Calculated properties

We ran LDA on MgNiN(110) (P4/mmm, #123) (13.2 Å thick film) and found that its work function is 4.36 eV.

We ran HSE06 on Tl2CdGeS4(100) (I-42m, #121) (3.8 Å thick film) and found that its electron affinity is 4.58 eV.

When Ta2CrMo2Fe (C2/m) is calculated with PBEsol, the density of states within about 0.4 eV of the Fermi level is 1.118 states/eV per atom, the spin polarisation near the Fermi level is 7.59 %, the largest spin moment on one atom is 1.450 μB and the energy of mixing from Ta2Cr3Fe and Ta2Mo3Fe in the R-3m structure is 14.99 meV/atom.

When a neutral Zn-site vacancy (next to 4 Al and 8 Zn) in Zn7Al (C2/m, #12) (32-atom host supercell, Al-rich regime) is calculated with PET-OMat-S (machine-learned potential), the formation energy is 0.37 eV.

When the (110) surface of Pd3Zn2O8 (C2/m) (10.0 Å film) is calculated with HSE06, the computed smallest direct gap is 1.827 eV.

When a sheet of TaMoS3Se (Cm, #8) (number of layers: 2) is calculated with r²SCAN+D3(BJ), the density of states within about 0.2 eV of the Fermi level is 0.476 states/eV per atom.

When Rb2WBr6 (Fm-3m, #225) is calculated with PBEsol, the density of states within about 0.2 eV of the Fermi level is 1.092 states/eV per atom.

We ran r2SCAN on Hf4TiN4 (I4/m) and found that its volume is 12.4 Å³/atom.

When a Cl dopant on a Te site (site 2 of 7) in ordered WS0.25Te1.75 (Cm, #8) (1 out of 14) is calculated with r2SCAN (remark: doubtful: it includes the strain energy of another functional's geometry), the substitution energy is 0.28 eV.

We ran AM05 on a W dopant on a Ge site in orthorhombic zinc germanium nitride (Pna2_1, #33) (1 out of 8) and found that its net spin moment of the cell is 1.925 μB and its largest spin moment on one atom is 1.359 μB.

When the (110) surface of TaRhCoZn (F-43m) (4.2 Å film) is calculated with PBEsol, the net magnetic moment is 0.00 μB/atom.

We ran MACE-MPA-0 (machine-learned potential) on Ti6C3O2 (C2/m, #12) and found that its volume is 11.0 Å³/atom.

When a Mg dopant on a Zn site in Ca2Zn3Al (P6_3/mmc, #194) (1 out of 18) is calculated with PBEsol, the substitution energy is 0.39 eV.

We ran HSE06 on HgZn4STe4(100) (Imm2, #44) (6.4 Å thick film) and found that its electron affinity is 3.47 eV.

When a neutral N interstitial in LaY4Se5 (R-3m) (30-atom cell, from the pure elements) is calculated with HSE06 (remark: doubtful: it includes the strain energy of another functional's geometry), the formation energy is -1.19 eV.

We ran PBEsol on hexagonal cesium vanadium trichloride(11-20) (7.2 Å thick film) (remark: not the ground state) and found that its surface energy is 0.17 J/m2.

We ran optPBE-vdW on SnTiNb2S8 (Cm, #8) and found that its density of states within about 0.4 eV of the Fermi level is 0.381 states/eV per atom.

When a neutral Hf-site vacancy in HfZr5N3 (Cmmm, #65) (36-atom cell, μi = μi(pure element)) is calculated with r²SCAN+SOC (remark: doubtful: it includes the strain energy of another functional's geometry), the formation energy is 4.12 eV.

We ran DSH on a neutral F-site vacancy in LiRaFeF6 (P312, #149) (27-atom simulation cell) (remark: doubtful) and found that its computed widest gap near the Fermi level is 5.238 eV.

We ran vdW-DF-cx on SrPdIn(001) (Pnma, #62) (12.7 Å thick film) and found that its work function is 1.89 eV.

When Mo substituting for Fe in ScMnFe4 (F-43m) (6.25% Mo) is calculated with r2SCAN (remark: doubtful), the lattice constant a is 6.939 Å, the mean distance from the doped site to its 6 nearest neighbours is 2.473 Å and the change in volume per atom is -0.564 %.

When a N dopant on a B site (site 1 of 3) in yttrium tetraboride (P4/mbm, #127) (1 out of 32) is calculated with BEEF-vdW, the density of states within about 0.4 eV of the Fermi level is 0.133 states/eV per atom.

When the (100) surface of Ni3CuAl2 (Cmmm) (6.9 Å film) is calculated with MACE-MPA-0 (machine-learned potential), the surface energy is 2.13 J/m2.

When a Se dopant on a P site in B2PAs (Cm, #8) (+1.2% biaxial strain in the (10-10) plane (cubic {211}), 1 in 9 substituted) is calculated with WC, the computed widest gap near the Fermi level is 0.920 eV and the computed gap between filled and empty levels is 0.000 eV.

When the (11-20) surface of Ru2Ni2Cu3 (R3m) (5.1 Å film) is calculated with r2SCAN (remark: doubtful: the cells may be in different spin or electronic states, so their differences needn't come from the stated change), the work function is 4.43 eV.

When Ta2SnO6 (C2/m, #12) is calculated with r2SCAN, the hole mass (harmonic mean over directions) is 1.657 m_e.

When Hf6In2S(111) (Fm-3m, #225) (10.5 Å thick film) is calculated with HSE06, the computed band gap is 0.00 eV.

When a neutral O-site vacancy (site 1 of 4) in MgZn3Si2O8 (C2, #5) (28-atom cell, μi = μi(pure element)) is calculated with HSE06 (remark: doubtful: it includes the strain energy of another functional's geometry), the formation energy is 5.68 eV.

When a P dopant on an O site (next to 4 Zn) in ordered Mg0.125Zn0.875O (I-42m, #121) (1 out of 16) is calculated with HSE06, the computed gap between filled and empty levels is 0.000 eV.

We ran PBEsol on AgOF(010) (C2/m, #12) (7.2 Å thick film) (remark: doubtful: the cell's symmetry or starting geometry may have kept it from a lower structure) and found that its computed band gap is 0.00 eV.

When IrBiS(100) (Pca2_1, #29) (9.2 Å thick film) is calculated with HISS+SOC, the ionization energy is 4.89 eV.

We ran r2SCAN on Hf substituting for Ti (15-fold site) in Ti2Nb4Co7 (R3m) (1 in 8) and found that its substitution energy is 0.07 eV.